Simulation summary

According to transition-state theory on rev-vdW-DF2//r²SCAN+rVV10, the reaction [C2H5O]* + Hf(NMe2)4 → NMe2* + [C2H5O]Hf(NMe2)3 (Hf(NMe2)4 = tetrakis(dimethylamido)hafnium) at a full inhibitor layer of ethanol (bound by EtOH → C2H5O* + ½ H2; 6.7 per nm²), less one molecule per cell, on bare W(110) (1.48 nm² cell, gas at 10 Pa) (remark: not checked against measurements; from a constrained structure, not a true saddle; its electronic state is in doubt; the reference layer relaxed to a lower form; with estimated vibrations) has a decadic logarithm of the rate coefficient in s⁻¹ for reaction out of the adsorbed state at 250 °C of -25.8.
At the ωB97M-V/SMD//B3LYP-D4 level, Ge-O bond breaking by HF(aq) in a cluster model of germanium (GeH2(GeH3)-OH) (associative pathway, 3 additional explicit waters, etchant concentration 1 mol/L) (remark: this method missed its lab check) shows an electronic complexation energy (reactant complex minus separated reactants) of -32.9 kJ mol⁻¹, an E_elec rel. to isolated reactants (TS1, Ge-F formation, 4 × H transfer) of 11.5 kJ mol⁻¹, a ΔE_elec of the intermediate (adduct) vs. separated reactants of -48.3 kJ mol⁻¹ and an electronic energy change from the isolated reactants to the product complex of -48.4 kJ mol⁻¹.
At the r²SCAN+rVV10 level, the reaction O(surface) + 2 HF(g) → 2 F(surface) + H2O(g) on initially bare α-Al2O3(0001), after replacing 7.3 O per nm² by 2 F each (1.37 nm² cell) (remark: not checked against measurements; a rebuilt layer, which a real surface needn't reach) shows a cumulative average reaction energy up to this coverage, starting from zero of -2.37 eV and a mean energy change of the reaction on going from 5.1 nm⁻² to this coverage of -1.70 eV.
At the HSE06 on r²SCAN geometries level, an O atom (bonded to 2 In and 1 Ga; 2.82 Å from the defect) at interstitial H (charge -1; as H on metal; nearest metals Ga at 1.6 Å, Zn at 2.9 Å, Ga at 3.2 Å, In at 3.2 Å and Ga at 3.3 Å) in a-InGaZnO4 (remark: such values missed their lab check; a learned potential made the glass; usually not the lowest form at this charge) shows an electric quadrupole coupling constant C_Q of the O-17 nucleus of 3.98 MHz.
According to r²SCAN+rVV10, polar orthorhombic (Pca2_1) Hf0.5Zr0.5O2, Y on 6.25% of cation sites, Ge on 3.12% of cation sites, compensating O vacancies on 1.56% of O sites (fully relaxed, single Zr15Hf14Y2GeO63 SQS) has an effective coordination number around Y of 6.7, a mean bond length around Y of 2.264 Å, an effective coordination number around Hf of 6.6, a mean bond length around Hf of 2.128 Å, an effective coordination number around Zr of 6.6 and a mean bond length around Zr of 2.140 Å.
According to r²SCAN, the recoil ejection of NH4 from the surface of β-Si3N4(0001) with 6.0 NH2 and 6.0 NH per nm², then modified (added HCl: 2.7 per nm²) (kick along the outward normal to the group NH4 as a whole, which has no covalent bonds to the surface and whose N lies 1.01 Å below the highest atom, 1.50 nm² cell at 0 K) has a mean N-H bond length within the group (before the kick) of 1.04 Å, a H-Cl distance at its nearest contact with the surface (before the kick) of 2.02 Å, a group Bader charge q_Bader before recoil of 0.77 e and a Bader partial charge on the recoil nitrogen atom before it is kicked of -1.34 e.
According to r²SCAN+rVV10, the reaction O-H* + Mo(C6H6)2 → O-Mo(C6H6)(C6H6·H)* at a full inhibitor layer of (dimethylamino)trimethylsilane (bound by SiMe3(NMe2) + H* → SiC3H9* + C2H7N; 2.8 per nm²) on amorphous SiO2 with 4.1 OH/nm² (1.45 nm² of surface per supercell) (remark: not checked against measurements; a spectator ligand has slipped on or left its metal; one patch of a glass that a learned potential made; the slab has a lower form) has an energy barrier with respect to the adsorbed state of 3.39 eV.
At the r²SCAN on HSE06 geometries level, Cr incorporated on the In sublattice (Cr_In) in bixbyite indium sesquioxide (Ia-3, No. 206) (charge 0, spin 3/2, on the In site with 6 O at a mean 2.18 Å, about S6 symmetry, nucleus: In with 6 O at 2.13 to 2.24 Å, 3.81 Å from the atom with the most spin, mean of 6 alike) (remark: the isotropic part lacks core polarization) shows an A_iso(¹¹⁵In) of 13.6 MHz and a b(¹¹⁵In) (A∥ = a + 2b) of 0.49 MHz.